Simulation summary

PbThO4 in I41/a was studied in HSE06, where its total magnetic moment per atom equals 0.00 μB/atom.